LDA run on C5H10N2Se2 [C2/c] (remark: doubtful: it includes the strain energy of another functional's geometry) finished: formation enthalpy = -0.1 eV per atom
r²SCAN run on NiV₂S₄ [C2/m, monoclinic] (remark: doubtful: a missing or small moment may come from starting with too little spin, or none) finished: near-Fermi-level density of states (DOS, window half-width ≈ 0.4 eV) = 0.663 states/eV per atom, Hill shear modulus = 62.60 GPa, VRH-averaged elastic modulus E = 156.9 GPa
WC run on HfSi [Fm-3m] finished: near-Fermi-level density of states (DOS, window half-width ≈ 0.2 eV) = 0.284 states/eV per atom, mean Fermi speed = 4.304 10⁵ m/s
HISS run on weberite-type La₃NbO₇ [Pnma, orthorhombic], (100) in-plane biaxial strain of +2.4%, no out-of-plane cell relaxation finished: calculated E_gap = 5.2 eV [experimental value: unstrained La3NbO7 (phase not stated): band gap 3.9 eV (powder)]
GLLB-SC run on RbPbRhF₆ [F-43m, cubic], at 4 GPa finished: calculated direct band gap = 4.027 eV
rev-vdW-DF2 run on Sn₂TiSe₃Te₃ [P3m1, trigonal] finished: R(589 nm) = 39.83 %, n at 589 nm = 3.077, n at 193 nm = 1.122, Im(ñ) at 193 nm = 1.822
PET-OMat-S (machine-learned potential) run on Co2PdPt2 [C2/m] (remark: without LO-TO splitting) finished: highest phonon wavenumber at q = 0 (without LO–TO splitting) = 218 cm^-1
r²SCAN run on ordered PbS₀.₂₅Se₀.₅Te₀.₂₅ [F222, orthorhombic], (110) in-plane biaxial strain of +3%, no out-of-plane cell relaxation finished: average in-plane stress (tensile positive) = 3.042 GPa
HSE06+D3(BJ) run on W₂TaS₄Te₂ [P3m1, trigonal] finished: near-Fermi-level density of states (DOS, window half-width ≈ 0.2 eV) = 0.240 states/eV per atom
HSE06 run on MnPd₅ [Amm2, orthorhombic], ε_[100] = -0.75%, uniaxial (remark: doubtful: the result may have an error that comes from the set-up or the analysis) finished: maximum spin magnetic moment on a single atom = 4.476 Bohr magnetons
PBEsol run on Y8Te3 [R-3m], at 8 GPa finished: near-Fermi-level density of states (DOS, window half-width ≈ 0.4 eV) = 0.970 states/eV per atom
HSE06 run on Hg₂Mg₅S₄Se₃ [R3m, rhombohedral], (11-20) in-plane biaxial strain of +4.5%, no out-of-plane cell relaxation finished: calculated E_gap = 1.0 eV